- Sn2GeSi (space group R3m), neutral Sn-on-Ge antisite, 28-atom cell, from the pure elements: DFT (PBEsol) formation energy 0.15 eV
- BiSbSe₃, neutral missing Sb atom (VSb) in a sheet, 35-atom cell, chemical potentials of the pure elements: PET-MAD-S 1.6 (machine-learned potential) formation energy 1.79 eV